harmonic transition-state theory on optB88-vdW//rev-vdW-DF2 gives Mo(110): AlH2(N(CH3)2)* -> AlH(N(CH3)2)* + H* (remark: the same calculation in rev-vdW-DF2 missed its lab check on barriers) a log10 of the forward rate constant in s⁻¹ (200 °C) of 12.6, a log10 of the forward rate constant in s⁻¹ (300 °C) of 12.7, a log10 of the forward rate constant in s⁻¹ (400 °C) of 12.7 and a log10 of the reaction probability per collision from the gas (300 °C) of 0.0.
harmonic transition-state theory on r²SCAN+rVV10//rev-vdW-DF2 gives H2O(a) + Cl(a) → HCl(a) + OH(a) on tetragonal MoSi2(112) (Si-terminated) (remark: the same calculation in rev-vdW-DF2 missed its lab check on barriers; a lower minimum lies just before the saddle) a log10 of the forward rate constant in s⁻¹ (200 °C, per site at unit coverages) of 9.7, a log10 of the forward rate constant in s⁻¹ (300 °C, per site at unit coverages) of 10.0 and a log10 of the forward rate constant in s⁻¹ (400 °C, per site at unit coverages) of 10.3.